Calculated properties

pyridine adsorbed on GaN(0001), with H on three in four of the top Ga atoms, coverage 0.95 per nm², reacted: C5H7N (with H2 from the surface, on Ga) | rev-vdW-DF2//r2SCAN+rVV10 (remark: not checked against measurements; the slab has an unscreened polarization field; other products may be lower) | reactive chemisorption energy, gas-phase reference (negative = exothermic): -1.49 eV
hexafluoroacetylacetone (enol) adsorbed on fluorinated bixbyite In2O3(111), with 3.4 bridging F per nm², coverage 0.56 per nm², reacted: split into C5HO2F6 (on In) and H (on O), 1 O-H bond opened | HSE06-D3//r2SCAN+rVV10 (remark: not checked against measurements; other products may be lower) | reactive chemisorption energy, gas-phase reference (negative = exothermic): -1.72 eV
Si2Cl6 adsorbed on fluorinated bixbyite Y2O3(111), with 3.1 bridging F per nm², coverage 0.52 per nm², reacted: split into Si2Cl5 (on O and Y) and Cl (on Y), 1 Si-Cl bond opened | rev-vdW-DF2//r2SCAN+rVV10 (remark: not checked against measurements; other products may be lower) | reactive chemisorption energy, gas-phase reference (negative = exothermic): -4.02 eV
GaMe3/Ni(100) (bare surface), coverage 1.04 per nm², reacted: split into GaCH3 (on Ni) and 2 × CH3 (on Ni), 2 Ga-C bonds opened | r2SCAN+rVV10 (remark: this method missed its lab check; other products may be lower) | reactive chemisorption energy, gas-phase reference (negative = exothermic): -2.88 eV
N₂O on Cl-terminated Si₀.₅Ge₀.₅(100)-(2×1), with one Cl per dimer atom, coverage 0.82 per nm², reacted: split into N2 (unbound) and O (on Si), 1 N-O bond opened | HSE06-D3//r2SCAN+rVV10 (remark: not checked against measurements; one random arrangement of the alloy; other products may be lower) | reactive chemisorption energy, gas-phase reference (negative = exothermic): -4.19 eV
XeF₂/hexagonal La₂O₃(0001) (clean), coverage 0.83 per nm², reacted: split into Xe (on La) and 2 × F (on La), 2 Xe-F bonds opened | r2SCAN+rVV10 (remark: not checked against measurements; other products may be lower) | reactive chemisorption energy, gas-phase reference (negative = exothermic): -4.43 eV
InMe3 adsorbed on Ge(100)-(2×1), with one SH and one H on each dimer, and every SH on the same side of the row, coverage 0.78 per nm², reacted: split into InC2H7S (with SH from the surface, on S) and CH3 (on Ge), 1 In-C bond opened | ωB97M-V//r2SCAN+rVV10 (remark: not checked against measurements; other products may be lower) | reactive chemisorption energy, gas-phase reference (negative = exothermic): -1.35 eV
hexafluoroacetylacetone (enol) adsorbed on Si(100)-(2×1), with one F on each dimer atom, coverage 0.85 per nm², reacted: 1 of its O on 1 Si, 1 of its C on 1 Si, inserted into a surface bond, and in the adsorbate 1 O-H bond opened and 1 O-H bond formed, and in the surface 1 Si-Si bond opened | HSE06-D3//r2SCAN+rVV10 (remark: not checked against measurements; other products may be lower) | reactive chemisorption energy, gas-phase reference (negative = exothermic): -1.33 eV